Within RPBE, Zr diffusion in the Ir bulk (remark: the same calculation in r2SCAN missed its lab check) is found to have a diffusion barrier of the Zr_IrV_Ir pair of 2.44 eV.